- gaseous WI, name: tungsten monoiodide: ωB97M-V//ωB97X-D3(BJ) change in the cation's energy on relaxing from the neutral's geometry -0.07 eV
- Cu (Fm-3m), adsorbed atomic Cl on the (111) surface, unreconstructed, with the B step (close-packed, with a triangular microfacet), on the vicinal (332) surface with terraces 11.7 Å wide, one Cl per 7.6 Å of step, with Cl at the step, bonded to 1 Cu of the step's edge and 1 Cu of the terrace: PBEsol (remark: not checked against measurements; on a coarse k-mesh; may be a saddle) energy above its best site at the step 0.39 eV
- the reaction MoOI3* → MoOI2* + I* on Mo(110) precovered with 8.0 O per nm², 1.12 nm² cell: harmonic transition-state theory on r²SCAN+rVV10//rev-vdW-DF2 (remark: the same calculation in rev-vdW-DF2 missed its lab check on clean surfaces' barriers; the layer rearranges into a higher form than its reference, and a lower one may exist; the barrier may be too high, as the path starts above the reactants' lowest state; the saddle has no imaginary mode on a rigid slab) log10 of the forward rate constant in s⁻¹ (200 °C) 6.1, log10 of the forward rate constant in s⁻¹ (300 °C) 7.2, log10 of the forward rate constant in s⁻¹ (400 °C) 8.0, log10 of the backward rate constant in s⁻¹ (300 °C, per site at unit coverages) 4.8
- O vacancy near the monoclinic-HfO₂(001)/amorphous-SiO₂ interface, 0.2 Å into the monoclinic HfO2 from interface 1, at a site bonded to 2 Hf + 1 Si: HISS (remark: one site in one model; the same calculation in HSE06 missed its lab check) effective correlation energy U (charge 0) 2.72 eV, effective correlation energy U (charge -1) 0.28 eV
- a free-standing (-201) film of 2 cation layers cut from θ (C2/m) Al2O3, indexed on a 11.8 × 2.9 × 5.6 Å cell, bare: one-shot HSE06 on r²SCAN+rVV10 orbitals and geometries (remark: not checked against measurements; the film left that phase as it relaxed, and what it became depends on the search; the k-mesh can miss a band edge) ionisation energy (face with the higher vacuum level) 9.37 eV, ionisation energy (face with the lower vacuum level) 7.72 eV, electron affinity (face with the higher vacuum level) 3.91 eV, electron affinity (face with the lower vacuum level) 2.27 eV, calculated band gap (counting any surface states) 5.46 eV
- perovskite compound NdAlO₃, R3̄c, cell relaxed at zero pressure, pseudocubic frame with a ≤ b ≤ c: r²SCAN+rVV10 (remark: not checked against measurements; functionals give different space groups) mean bond angle at the anions that join octahedra 164.7 degrees, largest deviation of a cell angle from 90° 0.4 degrees
- a-InGaZnO (In:Ga:Zn = 1:3:2), O atom (neighbours Ga at 1.82 Å (which has 3 O), Ga at 1.83 Å (4 O); 2.67 Å from the defect) at an O vacancy (charge +1; the missing O was bonded to 2 Ga and 1 Zn; nearest metals Ga at 1.6 Å, Ga at 1.9 Å, Zn at 2.1 Å, Zn at 3.8 Å and Ga at 3.8 Å): HSE06 on r²SCAN geometries (remark: not checked against measurements; a learned potential made the glass; this form is never the stable one in HSE06) isotropic ¹⁷O hyperfine coupling -43.4 MHz, principal ¹⁷O hyperfine value (smallest in size) -28.2 MHz, principal ¹⁷O hyperfine value (middle in size) -28.7 MHz, principal ¹⁷O hyperfine value (largest in size) -73.5 MHz
- F_i defect in amorphous In-Ga-Zn oxide, cation ratio In:Ga:Zn = 4:1:1, fluoride site at q = -1, bond lengths F–In 2.18 and 2.20 Å, F–Zn 2.23 Å, EF at the CBM, relative to ½F₂: DD-PBE0 (remark: a learned potential made the glass; not checked against measurements; one site in one model) formation energy (charge -1) -3.44 eV
- free-standing brookite TiO₂ nanosheet with (001) faces and 3 cation layers, indexed with a = 9.2 Å, b = 5.4 Å, c = 5.1 Å, no adsorbates: r²SCAN+rVV10 (remark: not checked against measurements; it may have no barrier to the lower form; only metastable) spacing between cation layers 1 and 2 (counted from the surface, mean of both faces) 2.544 Å
- gaseous SiF3(OCH2CF3), name: trifluoro(2,2,2-trifluoroethoxy)silane: binary-encounter-Bethe (BEB) theory on Hartree-Fock orbitals with an ωB97M-V threshold (remark: not checked against measurements) peak total electron-impact ionization cross section 11.8 Å², electron energy at the peak of the ionization cross section 118 eV
- MoSi₂ (molybdenum disilicide) (I4/mmm, tetragonal), C11b phase, pure shear stress on the (110) plane in the [11̄1] direction: PBEsol true shear stress (at 1.4% shear strain) 2.63 GPa, true shear stress (at 3.5% shear strain) 6.52 GPa, true shear stress (at 7% shear strain) 12.7 GPa, true shear stress (at 10.5% shear strain) 18.2 GPa, true shear stress (at 14% shear strain) 22.7 GPa, true shear stress (at 17.5% shear strain) 26.2 GPa
- reaction Ir(CH2CHCHCH2)(Cp)* + H* → Ir(CH2CHCHCH2)* + CpH* on Ir(111): rev-vdW-DF2 (remark: this method puts whole depositions too far uphill) reaction energy (each species adsorbed separately) -2.62 eV
- amorphous In-Ga-O with In:Ga = 2:1, In atom (bonded to 6 O at 2.05 to 2.44 Å), quenched sample no. 2, free of defects: HSE06 on r²SCAN geometries (remark: such values missed their lab check, which had only other elements; a learned potential made the glass) quadrupole coupling C_Q of ¹¹⁵In -228 MHz
- α-cristobalite SiO2(101) with 4.9 Si-H per nm², surface O atom (bonded to 2 Si; 0.4 Å below the surface's top heavy atom; one of 16 alike): r²SCAN on r²SCAN+rVV10 geometries Bader charge of O (ground state) -1.63 e, Bader charge of O (with the core hole, counting its charge) -0.90 e
- Nb (niobium) (Im3̄m, cubic), C at a vacancy trap site, C coordinated by 6 Nb: r2SCAN Bader charge of C -1.81 e, Bader volume of C 10.8 Å³
- low-density amorphous InGaZnO₄ (5.24 g/cm³), In atom (bonded to 5 O; 2.68 Å from the defect) at interstitial H (charge -1; as a hydroxyl; nearest metals Zn at 2.5 Å, Ga at 2.5 Å, In at 2.6 Å, In at 2.7 Å and Zn at 3.0 Å): LAK on r²SCAN geometries (remark: such values missed their lab check, which had only other elements; a learned potential made the glass; metals trap two of the electrons, and in HSE06 such forms are almost never as stable as charge +1; includes a lasting rearrangement of the glass) quadrupole coupling C_Q of ¹¹⁵In -284 MHz
- dissociation of adsorbed CHCNH₂ into adsorbed CCNH₂ and H on Co(0001): rev-vdW-DF2 C-H distance in the transition state (breaking bond) 1.69 Å, magnitude of the transition state's imaginary frequency (rigid slab) 808 cm-1, net Bader charge on the adsorbate in the transition state -0.64 e, zero-point correction to the forward barrier -0.14 eV
- amorphous Ta2O5 with 4.7 OH per nm², reaction O-H* + HfCp(OMe)3 → O-Hf(C5H5)(OMe)2* + MeOH (HfCp(OMe)3 = (cyclopentadienyl)trimethoxohafnium), 1.27 nm² cell: rev-vdW-DF2//r²SCAN+rVV10 (remark: r2SCAN+rVV10 missed its lab check on barriers; one patch of a glass that a learned potential made; the slab has a lower form) transition-state energy (relative to the separated reactants) -1.44 eV
- GeO2 (P42/mnm), slip by [001] on (010), between atomic planes 0.49 Å apart: HSE06 on r²SCAN geometries (remark: not checked against measurements) unstable stacking fault energy (relaxed only along the normal) 3308 mJ/m²
- copper adatom on ruthenium (0001): r²SCAN+rVV10 (remark: this method missed its lab check on metal adatoms) adsorption energy from the free atom (negative if bound) -3.644 eV
- one tantalum atom incorporated on the iridium sublattice of IrSi at 0.8 Å below the silicon-terminated (011) face, lattice constants ordered b < a < c: rev-vdW-DF2 height of Ta above the clean surface's top atoms -0.77 Å, displacement of Ta from the lattice site 0.28 Å, distance from Ta to the nearest Si 2.56 Å, distance from Ta to the nearest Ir 2.66 Å, Bader charge of Ta 1.24 e, largest displacement of a host atom 0.42 Å
- free-standing (1̄01) slab of monoclinic (P21/c) ZrO₂ with 8 cation layers, both in-plane lattice parameters strained by +3%, bare faces: r²SCAN+rVV10 (remark: not checked against measurements) effective coordination number in cation layer 1 (counted from the surface, mean of both faces) 4.8, effective coordination number in cation layer 2 (counted from the surface, mean of both faces) 6.5, effective coordination number in cation layer 3 (counted from the surface, mean of both faces) 6.9, effective coordination number in cation layer 4 (counted from the surface, mean of both faces) 6.6
- beta-silicon nitride, Ge–vacancy complex (GeSi–VSi), charge -1, spin 1/2, about C1 symmetry, nucleus: N with 3 Si at 1.73 to 1.75 Å, 2.84 Å from the atom with the most spin: DD-PBE0 on HSE06 geometries isotropic ¹⁴N hyperfine coupling a 2.93 MHz, axial ¹⁴N hyperfine coupling b (A∥ = a + 2b) 1.31 MHz, quadrupole coupling eQVzz/h of ¹⁴N -1.97 MHz, net spin on the atom (in its Voronoi cell) 0.021 electrons
- the gas-phase protolysis Zn(CH3)2 + HI → Zn(CH3)I + CH4: PBE0-D3(BJ)//ωB97X-D3(BJ) reaction enthalpy at 298 K -177.6 kJ/mol